DFT results

Hf₀.₅Zr₀.₅O₂ + 3.12 at.% Mg (cation basis), orthorhombic Pbca, antipolar, with 1.56% of O sites empty to balance the dopant charge, stress-free, one quasi-random Zr16Hf15MgO63 cell by r²SCAN+rVV10 -> effective coordination of Mg atoms 5.9, average bond length of Mg 2.128 Å, effective coordination of Hf atoms 6.7, average bond length of Hf 2.127 Å, effective coordination of Zr atoms 6.8, average bond length of Zr 2.148 Å
tetragonal (P42/nmc) phase of ZrO₂ doped with Mg on 3.12% of cation sites, with 1.56% of the O sites vacant for charge compensation, clamped to the polar phase's (111) plane at 0% biaxial strain, in its own lowest orientation, one quasi-random Zr31MgO63 cell by r²SCAN+rVV10 -> effective coordination of Mg atoms 4.9, average bond length of Mg 2.084 Å, effective coordination of Zr atoms 6.7, average bond length of Zr 2.154 Å, effective coordination of O atoms 3.4, average bond length of O 2.153 Å
HfO₂ + 3.12 at.% Mg (cation basis), orthorhombic Pbca, antipolar, with 1.56% of O sites empty to balance the dopant charge, clamped to the polar phase's (111) plane at +2% biaxial strain, in its own lowest orientation, one quasi-random Hf31MgO63 cell by r²SCAN+rVV10 -> effective coordination of Mg atoms 5.8, average bond length of Mg 2.152 Å, effective coordination of Hf atoms 6.7, average bond length of Hf 2.145 Å, effective coordination of O atoms 3.4, average bond length of O 2.144 Å